Computed values

* Au2 Ga2 Sn1 (space group P6₃/mmc, no. 194), (0001) surface plane, 19.1 Å thick film: DFT (PBEsol) (remark: doubtful) DOS near E_F (about ±0.2 eV) 0.350 states/eV per atom